DFT results

am-InGaZnO₄, O atom (bonded to 1 In, 1 Ga and 1 Zn; 3.27 Å from the defect) at interstitial H (charge +1; as a hydroxyl; nearest metals In at 2.4 Å, In at 2.7 Å, Zn at 2.8 Å, Ga at 2.8 Å and In at 2.9 Å) | r2SCAN (remark: not checked against measurements; a learned potential made the glass; without the cell's charged background, about 0.2 eV higher per unit of positive charge; with the core hole its sign may differ) | initial-state O 1s binding energy relative to the average for oxygen in the defect-free film: -0.17 eV | initial-state ΔBE(O 1s) vs. the same atom without the defect: 0.22 eV